DFT (PBEsol) predicts that the CdZnO2(100) surface in Pna21 (11.8 Å thick layer) has a calculated lowest direct bandgap of 0.413 eV.
r2SCAN meta-GGA gives the Y8IrZn2(110) surface in C2/m (9.6 Å thick layer) a vacuum work function of 3.08 eV.
DFT (PBEsol) predicts that a neutral Al_{Fe} center in FeAlGe in I4mm (supercell size: 27 atoms, reference: pure elements) has a formation energy of 2.88 eV.
HSE06 hybrid DFT predicts that the Y2IrSi(010) surface in Amm2 (4.1 Å thick layer) has a vacuum work function of 2.86 eV.
BLYP predicts that In substituting for Pd (site 1 of 5) in MgPd14Sb in P4/mmm (1 in 28) (remark: doubtful: it includes the strain energy of another functional's geometry) has an energy of substitution of -1.46 eV.
PBEsol+D3 gives a neutral Ba vacancy (14-fold site) in Ba3InSe4Cl in I4/mcm (36-atom cell) (remark: doubtful: the moment doesn't fit the electron count, so bands are partly filled on this k-mesh) a net magnetic moment of the simulation cell (spin only) of 1.038 μ_B and a highest spin magnetic moment among all atomic sites of 0.077 μ_B.
MVS predicts that MgTiFe4 in F-43m (remark: doubtful) has a D(E) averaged from about 0.4 eV below to about 0.4 eV above EF of 0.803 states/eV per atom, a spin polarisation in the vicinity of the Fermi level of -59.08 % and a highest spin magnetic moment among all atomic sites of 2.552 μ_B.
PET-OMat-S+D3(BJ) (machine-learned potential) predicts that a neutral Ga_{P} center (site 4 of 4) in Ga7AlP4As4 in R3m (supercell size: 48 atoms, reference: pure elements) has a formation energy of 2.29 eV.